Calculations on Nb2NiPt (C2/m, no. 12) with r2SCAN meta-GGA (remark: doubtful: the cell and its end members may not have kept one structure) yield a mixing energy relative to NbPt and NbNi in the Pmma structure of 15.57 meV per atom.